{"formula": "InGaZnO4", "sg": "P2/m", "case": "substitutional vanadium impurity at the Ga site, ordered cation sublattice, most stable configuration taken separately for each charge state", "xc": "HSE06", "remark": "the supercell may bias an open shell's anisotropy; not checked against measurements", "change in defect formation energy at -1.5% volumetric strain under hydrostatic deformation, charge state 0 [meV]": 28, "change in defect formation energy at +1.5% volumetric strain under hydrostatic deformation, charge state 0 [meV]": -26, "strain-induced shift in formation energy under -2% in-plane biaxial strain on (001), charge state q = 0 [meV]": 46, "strain-induced shift in formation energy under +2% in-plane biaxial strain on (001), charge state q = 0 [meV]": -18, "strain-induced shift in formation energy for charge state q = 0, uniaxial stress along [100], ε = -1% [meV]": -2, "strain-induced shift in formation energy for charge state q = 0, uniaxial stress along [100], ε = +1% [meV]": 2}